With RPBE, we obtain for the isolated Au adatom on Os(0001) at an A step (square microfacet) (remark: the same calculation in r2SCAN+rVV10 missed its lab check on metal adatoms) an adsorption energy at the step foot, relative to the free atom (negative = bound) of -3.342 eV.

With r2SCAN+rVV10, we obtain for the isolated Sb adatom on Al(111) at an A step (square microfacet) (remark: not checked against measurements) an adsorption energy at the step foot, relative to the free atom (negative = bound) of -3.577 eV.

With RPBE, we obtain for a single Co adatom at an A step (with a square microfacet) of Au(111) (remark: the same calculation in r2SCAN+rVV10 missed its lab check on metal adatoms) an adsorption energy at the step foot, relative to the free atom (negative = bound) of -3.031 eV.

Calculations on an isolated Cu adatom at the B-type step (triangular microfacet) on Ag(111) with RPBE (remark: the same calculation in r2SCAN+rVV10 missed its lab check on metal adatoms) yield an adsorption energy at the step foot, relative to the free atom (negative = bound) of -2.396 eV.